1. BaPBiO<sub>6</sub> [P312, #149]: r2SCAN0+SOC calculated band gap 4.38 eV